Task: estimate the HSE06 result for RbGe3As3 [Pnma].
Answer: theoretical minimum direct energy gap 1.34 eV and theoretical band gap with SOC 1.22 eV

Q: What does r2SCAN give for AlMgSc3 [Cmcm]?
A: The bulk modulus K is 64 GPa.

Task: estimate the r2SCAN result for AcHf4N6 [Cmcm].
Answer: shear modulus μ 134 GPa and Young's modulus E 333 GPa

Task: estimate the r2SCAN result for AuHf2 [I4/mmm].
Answer: bulk modulus K 144 GPa